DFT results

## Fe4Ni7Pd (space group P-1, #2)
HSE12s results
near-Fermi-level density of states (DOS, window half-width ≈ 0.4 eV): 0.236 states/eV per atom
electron spin polarization in an energy window around EF: -14.68 %
highest spin magnetic moment among all atomic sites: 3.361 Bohr magnetons

## Al3Ru2 (space group I4/mmm, #139), substitutional lithium impurity at the ruthenium site, doped with 10% lithium
HSE12 results
near-Fermi-level density of states (DOS, window half-width ≈ 0.4 eV): 0.182 states/eV per atom

## AgPt3 (space group I4/mmm, #139), substitutional lead impurity at the silver site, doped with 20% lead
rev-vdW-DF2 results
near-Fermi-level density of states (DOS, window half-width ≈ 0.4 eV): 1.081 states/eV per atom

## epsilon-Mn4N, substitutional indium impurity at the manganese site (12-fold site), 1/32 substitution
AM05 results
near-Fermi-level density of states (DOS, window half-width ≈ 0.4 eV): 1.136 states/eV per atom
electron spin polarization in an energy window around EF: 7.03 %
total spin moment per cell: 90.6 Bohr magnetons
highest spin magnetic moment among all atomic sites: 3.676 Bohr magnetons